Calculated properties

AlZn2Te4 in P-42m, no. 111 by r2SCAN+rVV10 → Drude plasma energy ħΩ_p 2.73 eV, square root of the mean-square Fermi velocity 3.31 ×10⁵ m/s, ρλ 24.6 ×10⁻¹⁶ Ω m², ωp,min 2.51 eV, ωp,max 3.11 eV, electrical resistivity times electron mean free path (ρ·λ) for transport along the best axis 18.7 ×10⁻¹⁶ Ω m²
ordered SrPd2In0.5Ga1.5 in P-4m2, no. 115 by r2SCAN meta-GGA → Drude plasma energy ħΩ_p 4.82 eV, square root of the mean-square Fermi velocity 6.14 ×10⁵ m/s, ρλ 13.7 ×10⁻¹⁶ Ω m², ωp,min 3.78 eV, ωp,max 5.27 eV, electrical resistivity times electron mean free path (ρ·λ) for transport along the best axis 11.1 ×10⁻¹⁶ Ω m²
Ru5Ta4Hf in P4/mmm, no. 123 by r2SCAN meta-GGA → Drude plasma energy ħΩ_p 4.80 eV, square root of the mean-square Fermi velocity 4.61 ×10⁵ m/s, ρλ 11.0 ×10⁻¹⁶ Ω m², ωp,min 3.76 eV, ωp,max 5.24 eV, electrical resistivity times electron mean free path (ρ·λ) for transport along the best axis 9.56 ×10⁻¹⁶ Ω m²
AlMn2Si in I4/mmm, no. 139 by r2SCAN meta-GGA → Drude plasma energy ħΩ_p 3.94 eV, square root of the mean-square Fermi velocity 3.39 ×10⁵ m/s, ρλ 12.5 ×10⁻¹⁶ Ω m², ωp,min 3.59 eV, ωp,max 4.57 eV, electrical resistivity times electron mean free path (ρ·λ) for transport along the best axis 8.93 ×10⁻¹⁶ Ω m²
Ga3Zn3Ti2 in Pmmm, no. 47 by r2SCAN meta-GGA → Drude plasma energy ħΩ_p 4.93 eV, square root of the mean-square Fermi velocity 6.72 ×10⁵ m/s, ρλ 14.6 ×10⁻¹⁶ Ω m², ωp,min 4.80 eV, ωp,max 5.07 eV, electrical resistivity times electron mean free path (ρ·λ) for transport along the best axis 13.6 ×10⁻¹⁶ Ω m²
Bi2Y5Sb2 in Cmce, no. 64 by r2SCAN+rVV10 → Drude plasma energy ħΩ_p 1.73 eV, square root of the mean-square Fermi velocity 2.47 ×10⁵ m/s, ρλ 43.9 ×10⁻¹⁶ Ω m², ωp,min 1.67 eV, ωp,max 1.82 eV, electrical resistivity times electron mean free path (ρ·λ) for transport along the best axis 38.8 ×10⁻¹⁶ Ω m²
Au2Th in P6/mmm, no. 191 by r2SCAN meta-GGA → Drude plasma energy ħΩ_p 4.59 eV, square root of the mean-square Fermi velocity 5.90 ×10⁵ m/s, ρλ 15.1 ×10⁻¹⁶ Ω m², ωp,min 4.45 eV, ωp,max 4.85 eV, electrical resistivity times electron mean free path (ρ·λ) for transport along the best axis 13.7 ×10⁻¹⁶ Ω m²
Rh2SrB2N in I4/mmm, no. 139 by r2SCAN meta-GGA → Drude plasma energy ħΩ_p 4.68 eV, square root of the mean-square Fermi velocity 6.53 ×10⁵ m/s, ρλ 16.5 ×10⁻¹⁶ Ω m², ωp,min 2.23 eV, ωp,max 5.51 eV, electrical resistivity times electron mean free path (ρ·λ) for transport along the best axis 12.0 ×10⁻¹⁶ Ω m²
In5Ag2Ba in Immm, no. 71 by r2SCAN meta-GGA → Drude plasma energy ħΩ_p 4.81 eV, square root of the mean-square Fermi velocity 8.40 ×10⁵ m/s, ρλ 18.6 ×10⁻¹⁶ Ω m², ωp,min 4.24 eV, ωp,max 5.40 eV, electrical resistivity times electron mean free path (ρ·λ) for transport along the best axis 14.8 ×10⁻¹⁶ Ω m²
Ir3MgLa2P4 in P-4m2, no. 115 by r2SCAN meta-GGA → Drude plasma energy ħΩ_p 4.02 eV, square root of the mean-square Fermi velocity 5.74 ×10⁵ m/s, ρλ 18.2 ×10⁻¹⁶ Ω m², ωp,min 2.68 eV, ωp,max 4.54 eV, electrical resistivity times electron mean free path (ρ·λ) for transport along the best axis 14.5 ×10⁻¹⁶ Ω m²
ScFe4Al in F-43m by r2SCAN meta-GGA → Drude plasma energy ħΩ_p 3.94 eV, square root of the mean-square Fermi velocity 2.67 ×10⁵ m/s, ρλ 10.5 ×10⁻¹⁶ Ω m², current spin polarisation P 34 %
SrLa2Si6 in P6/mmm by r2SCAN meta-GGA → Drude plasma energy ħΩ_p 5.25 eV, square root of the mean-square Fermi velocity 6.33 ×10⁵ m/s, ρλ 11.9 ×10⁻¹⁶ Ω m², ωp,min 3.48 eV, ωp,max 5.94 eV, electrical resistivity times electron mean free path (ρ·λ) for transport along the best axis 9.53 ×10⁻¹⁶ Ω m²